Formula, Symmetry, System, Method, Remark, Result
La2O4Zn, No. 62, -, r²SCAN, -, distance between the nearest zinc and oxygen atoms 1.84 Å; distance between the nearest lanthanum and oxygen atoms 2.38 Å
Rb2S2, No. 189, conduction-band electrons, HSE06 + SOC, -, absolute Seebeck coefficient S(T = 300 K) at doping level N = 1e+18 cm⁻³ -451 uV/K; absolute Seebeck coefficient S(T = 300 K) at doping level N = 1e+19 cm⁻³ -258 uV/K; absolute Seebeck coefficient S(T = 300 K) at doping level N = 1e+20 cm⁻³ -98 uV/K; absolute Seebeck coefficient S(T = 300 K) at doping level N = 1e+21 cm⁻³ -41 uV/K
AgK2NbS4, No. 70, conduction-band electrons, r2SCAN + SOC, -, absolute Seebeck coefficient S(T = 300 K) at doping level N = 1e+18 cm⁻³ -689 uV/K; absolute Seebeck coefficient S(T = 300 K) at doping level N = 1e+19 cm⁻³ -491 uV/K; absolute Seebeck coefficient S(T = 300 K) at doping level N = 1e+20 cm⁻³ -296 uV/K; absolute Seebeck coefficient S(T = 300 K) at doping level N = 1e+21 cm⁻³ -112 uV/K
LaO6SbSn, No. 149, -, r²SCAN, signs depend on the cell's orientation, piezoelectric constant e14 0.05 C m⁻²; piezoelectric constant e22 0.12 C m⁻²
CuSeO4·H2O, No. 2, -, r²SCAN, -, isochoric specific heat capacity (298 K) 0.628 J/g·K
Ga4SnO7, Pmn21, -, r²SCAN, signs depend on the cell's orientation, d33 coefficient for second-harmonic generation -1.90 pm/V; d31 coefficient for second-harmonic generation 1.45 pm/V; d32 coefficient for second-harmonic generation 1.11 pm/V
AgF6Ge, No. 2, -, r²SCAN, -, average self-force constant of Ag 195 N/m; average self-force constant of Ge 558 N/m; average self-force constant of F 153 N/m
AgCrS4Zr, No. 10, -, r²SCAN, -, u_rms(Ag) along a at 298 K 0.169 Å; rms vibrational amplitude of Ag in the b direction at 298 K 0.219 Å; √⟨u_c²⟩ of Ag at 298 K 0.108 Å; u_rms(Cr) along a at 298 K 0.085 Å; rms vibrational amplitude of Cr in the b direction at 298 K 0.081 Å; √⟨u_c²⟩ of Cr at 298 K 0.090 Å